{"compound": "low-density a-InGaZnO4 (ρ = 5.24 g/cm³)", "system": "O atom (bonded to 2 In and 2 Zn; 3.57 Å from the defect) at an O vacancy (charge 0; the missing O was bonded to 1 In, 1 Ga and 1 Zn; nearest metals Zn at 1.7 Å, In at 1.7 Å, Ga at 2.8 Å, In at 3.1 Å and Ga at 3.3 Å)", "method": "r2SCAN", "remark": "not checked against measurements; a learned potential made the glass; with the core hole its sign may differ", "O 1s BE shift (initial state only) vs. mean O BE of the defect-free film [eV]": 0.19, "O 1s BE shift (initial state only, same atom, defective minus pristine) [eV]": -0.30}
{"compound": "aqueous [TiCl(OH)(H2O)4]²⁺", "system": "octahedral, singlet", "method": "B3LYP-D4/C-PCM with no outer waters", "bond distance between Ti and Cl [Å]": 2.256, "Ti–O(hydroxo) bond length [Å]": 1.723, "shortest Ti–O_w bond distance [Å]": 2.031, "largest Ti–O_w bond distance [Å]": 2.127}
{"compound": "t-Hf0.25Zr0.75O2:Sc (P42/nmc) with 6.25% Sc on the cation sublattice and 1.56% charge-compensating V_O on the O sublattice", "system": "stress-free, one quasi-random Zr23Hf7Sc2O63 cell", "method": "PBEsol", "remark": "the same calculation in r2SCAN+rVV10 missed its lab check", "⟨ε^S⟩, static relative permittivity": 49.3, "smallest principal component of the clamped static dielectric tensor": 20.6, "second-largest principal static permittivity at constant strain": 62.7, "largest eigenvalue of the static dielectric tensor at fixed strain": 64.5}
{"compound": "amorphous SiO2 with 4.1 OH per 100 Å² of surface", "system": "bis(tert-butylimido)bis(dimethylamido)molybdenum adsorbed on a full inhibitor layer of acetic acid (bound by AcOH + OH* → C2H3O2* + H2O; 3.4 per nm²), less one molecule per cell,, 1.45 nm² cell", "method": "r2SCAN+rVV10", "remark": "not checked against measurements; one patch of a glass that a learned potential made; the slab has a lower form", "E_ads of the molecule (negative = bound) [eV]": -0.95}
{"compound": "the reaction AlH2Cl* → AlH2* + Cl* on Cu(111)", "method": "optB88-vdW//rev-vdW-DF2", "remark": "the same calculation in rev-vdW-DF2 missed its lab check", "activation energy from the adsorbed reactant [eV]": 0.49, "transition-state energy referenced to the vapor-phase reactant [eV]": -1.04}
{"compound": "ScZn2", "space_group": "P63/mmc", "method": "optB88-vdW//rev-vdW-DF2", "remark": "not checked against measurements", "Gibbs free energy of formation at 200 °C (harmonic approximation) [eV/atom]": -0.339, "Gibbs free energy of formation at 300 °C (harmonic approximation) [eV/atom]": -0.336, "Gibbs free energy of formation at 400 °C (harmonic approximation) [eV/atom]": -0.332}
{"compound": "bare Ru(0001) surface", "system": "dichlorobis(cyclopentadienyl)hafnium adsorbed on a full inhibitor layer of butanethiol (bound by BuSH → C4H9S* + ½ H2; 5.7 per nm²), 1.57 nm² cell", "method": "transition-state theory on r2SCAN+rVV10", "remark": "not checked against measurements; with estimated vibrations", "log10 of the rate coefficient for molecular desorption in s⁻¹ at 150 °C": 12.2}
{"compound": "As substituting for one Mo atom 0.7 Å beneath the stepped Mo(321) surface", "method": "BEEF-vdW on rescaled rev-vdW-DF2 geometries", "remark": "the same calculation in rev-vdW-DF2 missed its lab check on pure metals", "substitution energy of As for Mo (As referenced to gas-phase AsH3 minus 3/2 H2, Mo to solid Mo) [eV]": -2.22, "impurity segregation energy, E(this site) − E(same site type 4.0 Å deep) [eV]": -2.03}